r2SCAN ΔSCF predicts that the (Zn_Al + S_N) complex in wurtzite aluminium nitride (space group P6_3mc, hexagonal) (charge 0, atom: Al with 3 N at 1.86 Å and 1 S at 2.23 Å, 2.2 Å from the defect) (remark: such values missed their lab check, which had only other elements) has an Al 2p core-level binding energy shift from the defect-free crystal of 0.21 eV, an initial-state contribution to the Al 2p core-level shift relative to the perfect crystal of 0.31 eV and a final-state contribution to the Al 2p core-level shift relative to the perfect crystal of -0.10 eV.
RPBE//rev-vdW-DF2 gives SiH4 adsorbed on Si-terminated IrSi(011) (axes b < a < c) precovered with 4.4 PF3 per nm² (1.57 nm² cell) (remark: the same calculation in rev-vdW-DF2 missed its lab check on clean surfaces) an energy of adsorption (negative = exothermic) of 0.14 eV.
PBEsol on HSE06 geometries gives interstitial H (charge +1; 1.6 Å into the amorphous InGa3Zn2O8 from the interface; nearest its centre are H at 0.0 Å, O at 1.0 Å and O at 1.6 Å) in a stack of amorphous InGa3Zn2O8 with an amorphous Al2O3 overlayer (remark: atoms' shifts narrowly missed their lab check; one small model of the interface) an initial-state O 1s BE shift due to the defect for the atom with the higher of 2 distinct values 3.3 Å from its center of 0.12 eV, a defect-induced Ga 2p core-level binding energy shift (initial-state approximation, single atom at 3.4 Å from the defect centre, lower-valued of 2 groups there) of 0.14 eV, an initial-state Ga 2p BE shift due to the defect for the atom with the higher of 2 distinct values 3.4 Å from its center of 0.40 eV and a defect-induced initial-state ΔEB(O 1s) for one atom at a distance of 3.4 Å from the defect center of 0.19 eV.
PBEsol on r2SCAN geometries gives scandium diffusing by the vacancy mechanism in cubic niobium(IV) carbide (space group Fm-3m, cubic) (on Nb's site, paired with a vacancy of Nb) (remark: not checked against measurements; the ideal crystal is unstable in this method) a solute–vacancy binding energy (positive = attractive) of -0.07 eV.
r2SCAN+rVV10 gives the band of the rock of CH3 bonded to C (mixed with the rock of CH2 bonded to two C; twist of CH2 bonded to two C; one mode per cell) at the reacting site after the step O-H* + Ru(EtCp)(dmpd) → O-Ru(EtCp)* + Hdmpd (dmpd = 2,4-dimethylpentadienyl) on hydroxyl-terminated monoclinic HfO2(-111) with 2.3 terminal and 2.3 bridged OH per nm² (1.3 nm² cell) (remark: not checked against measurements; the product may have lower forms) an IR intensity per cell with the field normal to the surface of 0.1 km/mol.
r2SCAN+rVV10//rev-vdW-DF2 predicts that the surface reaction SiH2I2* → SiH2I* + I* on nickel-terminated δ-Ni2Si(100) (axes b < a < c) precovered with 13.4 silicon atoms/nm² (1.05 nm² cell) (remark: the same calculation in rev-vdW-DF2 missed its lab check on clean surfaces' barriers; the surface itself rearranges; the saddle is mainly another motion than the bond's breaking) has an Ea from the adsorbed reactant of 0.24 eV, a reverse activation energy relative to the separately adsorbed products of 2.31 eV and an ETS relative to the gas-phase reactant of -0.40 eV.
BEEF-vdW on rev-vdW-DF2 geometries gives an ordered monolayer of the thiol C12H26S (R-SH → RS* + ½ H2, R = dodecyl) on Ti(0001) (clean surface) (4.49 molecules per nm², 1 per cell) (remark: this kind of calculation missed its lab check; r2SCAN+rVV10's magnetism here may be an artefact; such changes were mostly too negative; without spin, though the layer may be magnetic) a work function difference (coated minus uncoated) of -1.83 eV.
transition-state theory on HSE06-D3(BJ)//r2SCAN+rVV10 with a ωB97M-V cluster correction gives the etch step (*O)2SiF2 + H2O(g) → (*O)SiF2(OH) + *OH (H2O breaking the Si-O back bond; once the site has reacted with 1 HF) on α-cristobalite SiO2(101) with 4.9 NH2 per nm² (1.63 nm² cell) (remark: r2SCAN+rVV10 missed its lab check on barriers; the surface is metastable, as it has a lower form) a log₁₀[r(1 Torr, 25 °C)/s⁻¹] for reaction from the gas phase (r per free site) of -14.7, a log₁₀[r(1 Torr, 250 °C)/s⁻¹] for reaction from the gas phase (r per free site) of -7.8, a log₁₀[r(1 Torr, 600 °C)/s⁻¹] for reaction from the gas phase (r per free site) of -4.0, a log base 10 of the per-second reaction rate constant of the adsorbed species at 25 °C of -11.3, a log base 10 of the per-second reaction rate constant of the adsorbed species at 250 °C of -1.8 and a log base 10 of the per-second reaction rate constant of the adsorbed species at 600 °C of 3.3.
r2SCAN with semicore states gives an O atom (bonded to 4 In at 2.17 to 2.30 Å) in a-InZnO (In:Zn = 5:1) (defect-free, quenched sample 6) (remark: such values missed their lab check; a learned potential made the glass) a ¹⁷O QCC (C_Q) of 3.45 MHz.
HSE06 on r2SCAN geometries predicts that an O atom (bonded to 2 Ga and 1 Zn; 3.30 Å from the defect) at interstitial H (charge +1; as a hydroxyl; nearest metals Ga at 2.3 Å, Zn at 2.4 Å, Ga at 2.5 Å, Ga at 2.5 Å and Zn at 2.6 Å) in a-GaZnO (Ga:Zn = 2:1) (remark: such values missed their lab check; a learned potential made the glass) has a ¹⁷O QCC (C_Q) of 5.70 MHz.
PBEsol ΔSCF on r2SCAN+rVV10 geometries gives a Ti atom (in Cl3Ti; bonded to 3 Cl, and to 2 O of the surface) of the adsorbed product of the step O-H* + TiCl4 → O-TiCl3* + HCl on surface-hydroxylated anatase TiO2(001) (4.7 OH_t/nm²) (coverage 0.78 per nm²) (remark: its lab check passed, but had no case like this; the real surface's full reconstruction is left out; the product may have lower forms; less sure for a transition metal in a compound) a Ti 2p3/2 core-level shift with respect to the substrate line of -0.39 eV.
r2SCAN+rVV10//rev-vdW-DF2 gives the CH3N(CH2)CH2* → CH2N(CH2)CH2* + H* step on the (001) face of Al/Cu-terminated η2-CuAl, indexed with b < c < a (remark: the same calculation in rev-vdW-DF2 missed its lab check) an Ea from the adsorbed reactant of 1.48 eV.
LAK on r2SCAN geometries predicts that a Zn atom (bonded to 4 O; 2.98 Å from the defect) at an O vacancy (charge +2; the missing O was bonded to 2 In and 2 Zn; nearest metals In at 2.1 Å, Zn at 2.4 Å, In at 2.5 Å, Zn at 2.7 Å and Zn at 2.9 Å) in amorphous mixed oxide of indium, gallium and zinc in the atomic proportions 5:1:3 (remark: such values missed their lab check; a learned potential made the glass; includes a lasting rearrangement of the glass) has a ⁶⁷Zn C_Q of -19.0 MHz.
HSE06 predicts that the (O_C + N_C) complex in 4H-carborundum (on the hexagonal site of C and the quasi-cubic site of C, net spin 0 μB at charge +1 and 1 μB at charge 0, in a metastable form at charge +1) (remark: one charge is never the lowest (negative U); from an extrapolated curve; such values missed their lab check) has a reorganisation energy λ for q = 0, starting at the q = +1 equilibrium geometry of 0.81 eV and a dimensionless Huang–Rhys coupling constant S for the defect relaxing in charge state 0 from its charge +1 geometry of 22.
ωB97M-V/SMD//B3LYP-D4 with 12 explicit outer waters and a learned potential's vibrations gives the aqueous conversion of [Ru(C2H7NO)2(H2O)2]²⁺ (octahedral, singlet, ligand bound by 2 alcohol OH and 2 amine N, protonated at coordinated alcohol O ×2) to [Ru(C2H7NO)2(H2O)3]²⁺ (octahedral, singlet, ligand bound by 1 alcohol OH and 2 amine N, protonated at alcohol O and coordinated alcohol O) (balanced by liquid water; ligand, in any protonation state: ethanolamine) (remark: not checked against measurements; unsure by about 10 kJ/mol) a ΔG⦵ at 25 °C of 20.0 kJ/mol.
ωB97M-V/SMD//B3LYP-D4 gives the aqueous cleavage of the Si-H bond of Si-H on the dimer of a nine-atom cage cut from Si(100) and capped with H (a cluster model of silicon) by HF2⁻ with NH4⁺ (3 further explicit waters, etchant at 1 mol/L, its parts already together, associative path) (remark: this method missed its lab check) a G(reactant complex) − G(separated reactants) at 25 °C of 26.8 kJ/mol, a relative Gibbs energy of the intermediate adduct (25 °C, separated reactants taken as zero) of 64.0 kJ/mol, a Gibbs free energy of TS2 (Si–H bond cleavage with H transfer) relative to the separated reactants at 25 °C of 117.6 kJ/mol and a Gibbs free energy of the product complex relative to the separated reactants at 25 °C of -5.6 kJ/mol.
RPBE ΔSCF on r2SCAN+rVV10 geometries gives an N atom (in C10H24N3W; bonded to 2 C and W, and to Ti of the surface) of the adsorbed product of the step W(NtBu)2(NMe2)2 → W(NtBu)2(NMe2)* + NMe2* on bare (100) face of TiN (coverage 0.86 per nm²) (remark: its lab check passed, but had no case like this; the product may have lower forms) a N 1s binding energy (referenced to the Fermi level, calibrated to one measured line) of 399.23 eV and a N 1s core-level shift with respect to the substrate line of 2.01 eV.
harmonic transition-state theory on RPBE//rev-vdW-DF2 predicts that the reaction Al(N(CH3)2)2(acac)* → Al(N(CH3)2)(acac)* + N(CH3)2* on Al-terminated Ni2Al3(10-11) (acac: acetylacetonate) has a decadic logarithm of the forward rate coefficient in s⁻¹ at 200 °C of 9.6, a decadic logarithm of the forward rate coefficient in s⁻¹ at 300 °C of 10.3, a decadic logarithm of the forward rate coefficient in s⁻¹ at 400 °C of 10.8, a log10 of the site-normalized backward rate constant in s⁻¹ at unit coverages, 300 °C of 7.3 and a reactive sticking coefficient at 300 °C (log10) of -1.3.
r²SCAN gives Si replacing Al at the coincidence interface of IrAl(110) with O-terminated α-quartz SiO2(0001) (substituting on the most compressed Al site, one solute atom per 1.27 nm², matched at 10:6 surface cells, rotated by 0°, SiO2 strained by 1.4% and -0.6%) (remark: not checked against measurements; an idealized interface, with no sites tried inside the SiO2; the partner has distorted; the host has moments that may be an artifact) an E_seg relative to a substitutional site in bulk IrAl (negative if bound) of -0.80 eV.
PBEsol on HSE06 geometries gives Ag_Mg in B1 magnesia (charge +2, spin 1/2, about D4h symmetry, nucleus: Mg with 6 O at 2.05 to 2.17 Å, 3.03 Å from the atom with the most spin, mean of 8 alike) (remark: the isotropic part lacks core polarization) an A_iso(²⁵Mg) of 0.71 MHz and a ²⁵Mg axial hyperfine parameter b (A∥ = a + 2b) of -0.09 MHz.
HSE06 on r2SCAN geometries predicts that a Ga atom (bonded to 4 O; 2.37 Å from the defect) at interstitial H (charge -1; as a hydroxyl; nearest metals Ga at 2.4 Å, Zn at 2.6 Å, In at 3.0 Å, Ga at 3.1 Å and Ga at 3.5 Å) in amorphous mixed oxide of indium, gallium and zinc in the atomic proportions 1:2:1 (remark: such values missed their lab check; a learned potential made the glass; it may ionize in a larger cell; metals trap two of the electrons, and in HSE06 such forms are almost never as stable as charge +1) has a C_Q (e²qQ/h) of ⁷¹Ga of -13.9 MHz.
r²SCAN gives the (F_O + Al_Sc) complex in cubic scandium(III) oxide (charge +1, C1 symmetry, atom: the defect's F, with 3 Sc, 1 Al and 3 O as neighbours) a largest principal self-force constant with all other atoms frozen of 9.82 eV/Å², an on-site IFC (intermediate axis, other atoms fixed) of 6.26 eV/Å² and an on-site force constant along the softest direction (all other atoms fixed) of 2.69 eV/Å².
r²SCAN gives a single C atom inserted into amorphous W64B20N16 (in one cell, at the highest saddle of the easiest endless path, with nearby atoms B 1.57, B 1.66, W 2.07, W 2.09, W 2.18 Å away) (remark: a learned potential made the glass) a partial charge on carbon from Bader analysis of -1.94 e, an approx. partial volume V_C of 7.3 Å3 and a maximum atomic displacement in the host (occurring for W) of 0.67 Å.
r2SCAN+rVV10 gives the reaction NMe2* → MeN=CH2* + H* (ligand's decomposition on a metal; following HNMe2 → NMe2* + H) on Cu(111) surface, no adsorbates or surface termination groups (0.88 nm² cell) a ZPVE correction to the activation barrier of -0.18 eV and a ΔE_ZPE of the reaction of -0.11 eV.